First-principles data

PbSnTe2 (Amm2, orthorhombic), sheet, 2 ML / rev-vdW-DF2 / energy of cleavage: 0.46 J/m2
(100) Ca3Hf2TaN6 surface (C2/m, monoclinic), thickness t = 20.8 Å / DFT-PBEsol (remark: doubtful) / vacuum work function: 2.01 eV